{"formula": "ferroelectric Pca2_1 Hf0.5Zr0.5O2(001) film sandwiched between O-terminated IrO2(100) electrodes under short-circuit conditions", "case": "8 cation planes thick, ordered alloy, rutile IrO2 strained to fit the film, abrupt single-domain model, polarization counted from cubic fluorite, with 1/2 O added and 1/2 H added for each outermost cation at its top interface, polarized away from the top interface", "xc": "PBEsol with a finer k-mesh on r2SCAN+rVV10 geometries", "remark": "not checked against measurements; the reference film became distorted at an interface; includes any change in the interface's reconstruction", "energy change from the stoichiometric interface (relative to O2 and H2 at 0 K, uncorrected) [eV per OH added]": -0.85}
{"formula": "a shorted capacitor of polar (Pca21) HfO2 (001) between W(110) electrodes", "case": "8 cation planes thick, bcc W strained to fit the film, abrupt single-domain model, polarization counted from cubic fluorite, with 1/2 O added and 1/2 H added for each outermost cation at its top interface, polarized toward the top interface", "xc": "LDA on r2SCAN+rVV10 geometries", "remark": "not checked against measurements; includes any change in the interface's reconstruction", "energy change from the stoichiometric interface (relative to O2 and H2 at 0 K, uncorrected) [eV per OH added]": -4.99}